{"formula": "Cr2MnO5", "sg": "Cmcm, #63", "xc": "r²SCAN+rVV10", "net moment [μB/atom]": 0.00}